DFT results

## orthorhombic WMoIrRh [Pmmm]
PBEsol results
Poisson's ratio (Hill average): 0.264
longitudinal speed of sound in a polycrystal: 5.930 km/s
transverse speed of sound in a polycrystal: 3.358 km/s
elastic Debye temperature: 456.1 K

## Mg6ZrO8 [Fm-3m]
vdW-DF2 results
Poisson's ratio (Hill average): 0.220
longitudinal speed of sound in a polycrystal: 7.969 km/s
transverse speed of sound in a polycrystal: 4.772 km/s
elastic Debye temperature: 704.8 K

## orthorhombic Zr<sub>2</sub>MgIn [Cmmm]
PBEsol results
Poisson's ratio (Hill average): 0.294
longitudinal speed of sound in a polycrystal: 4.806 km/s
transverse speed of sound in a polycrystal: 2.598 km/s
elastic Debye temperature: 311.6 K

## BaSrSn [F-43m]
vdW-DF2 results
Poisson's ratio (Hill average): 0.274
longitudinal speed of sound in a polycrystal: 3.039 km/s
transverse speed of sound in a polycrystal: 1.697 km/s
elastic Debye temperature: 153.7 K